* tetragonal GeMgTe2 in P4/mmm, #123: r²SCAN mass density 5.525 g/cm^3, mean nearest-neighbour distance 2.979 Å, length of lattice vector a 4.213 Å, lattice constant c 5.964 Å, average nearest-neighbor distance at the 6-coordinate Mg site 2.980 Å